Calculations on Ag2InGa6 in C2/m with r²SCAN yield a ħω_p of 6.69 eV, an rms Fermi velocity ⟨v_F²⟩^(1/2) of 10.1 ×10⁵ m/s, a product of resistivity and mean free path of 11.7 ×10⁻¹⁶ Ω m², a ħω_p,min of 5.91 eV, an ωp,max of 7.18 eV and a ρλ product along the best axis of 10.4 ×10⁻¹⁶ Ω m².
With r²SCAN, we obtain for LaRh₄As₃ in P4/mmm a ħω_p of 3.32 eV, an rms Fermi velocity ⟨v_F²⟩^(1/2) of 4.09 ×10⁵ m/s, a product of resistivity and mean free path of 19.5 ×10⁻¹⁶ Ω m², a ħω_p,min of 3.06 eV, an ωp,max of 3.44 eV and a ρλ product along the best axis of 18.1 ×10⁻¹⁶ Ω m².
Calculations on FeCoNiZn in F-43m with r²SCAN yield a ħω_p of 6.44 eV, an rms Fermi velocity ⟨v_F²⟩^(1/2) of 9.71 ×10⁵ m/s, a product of resistivity and mean free path of 12.6 ×10⁻¹⁶ Ω m² and a transport spin polarization Pt of 99 %.
Calculations on Y₂MoRu₅B₂ in P4/mbm with r²SCAN yield a ħω_p of 3.58 eV, an rms Fermi velocity ⟨v_F²⟩^(1/2) of 3.74 ×10⁵ m/s, a product of resistivity and mean free path of 15.6 ×10⁻¹⁶ Ω m², a ħω_p,min of 2.86 eV, an ωp,max of 4.70 eV and a ρλ product along the best axis of 9.26 ×10⁻¹⁶ Ω m².
Calculations on ScZrCS in P-3m1 with r²SCAN yield a ħω_p of 2.72 eV, an rms Fermi velocity ⟨v_F²⟩^(1/2) of 4.42 ×10⁵ m/s, a product of resistivity and mean free path of 31.9 ×10⁻¹⁶ Ω m², a ħω_p,min of 0.75 eV, an ωp,max of 3.29 eV and a ρλ product along the best axis of 22.0 ×10⁻¹⁶ Ω m².
Calculations on La₂MgRhO₆ in P-1 with r²SCAN yield a ħω_p of 0.87 eV, an rms Fermi velocity ⟨v_F²⟩^(1/2) of 1.18 ×10⁵ m/s, a product of resistivity and mean free path of 80.5 ×10⁻¹⁶ Ω m², a ħω_p,min of 0.70 eV, an ωp,max of 1.07 eV and a ρλ product along the best axis of 55.8 ×10⁻¹⁶ Ω m².
With r²SCAN, we obtain for V₆MoFe₅ in Immm a ħω_p of 3.69 eV, an rms Fermi velocity ⟨v_F²⟩^(1/2) of 2.92 ×10⁵ m/s, a product of resistivity and mean free path of 11.4 ×10⁻¹⁶ Ω m², a ħω_p,min of 3.51 eV, an ωp,max of 3.85 eV and a ρλ product along the best axis of 10.5 ×10⁻¹⁶ Ω m².
Calculations on IrGa2Al in Cmcm with r²SCAN yield a ħω_p of 4.74 eV, an rms Fermi velocity ⟨v_F²⟩^(1/2) of 6.60 ×10⁵ m/s, a product of resistivity and mean free path of 15.2 ×10⁻¹⁶ Ω m², a ħω_p,min of 3.69 eV, an ωp,max of 5.24 eV and a ρλ product along the best axis of 12.5 ×10⁻¹⁶ Ω m².